Calculated properties

When an ordered monolayer of the thiol C12H23F3S (R-SH → RS* + H*, R = 12,12,12-trifluorododecyl, H* on a surface anion) on unmodified WO3(001) in the monoclinic phase (surface density 3.69 molecules per nm², 2 in each cell) is calculated with rev-vdW-DF2 (remark: this kind of calculation missed its lab check; protons moved, so the layer isn't quite the equation's product), the monolayer thickness (top atom of the uncoated surface to top atom of the molecules, excluding H) is 12.1 angstrom.